Calculated properties

solid Al(C7H13N2)(Me)2 (C7H13N2 has SMILES CN=C(C)C=C(C)[N-]C), molecular crystal, space group Pmmn, 2 formula units per primitive cell; rev-vdW-DF2; Al-N bond length (avg.): 1.916 Å; Al-C bond length (avg.): 1.983 Å; shortest intermolecular d(H···H): 2.21 Å; min. intermol. N-H dist.: 2.81 Å; shortest intermolecular d(C···C): 3.56 Å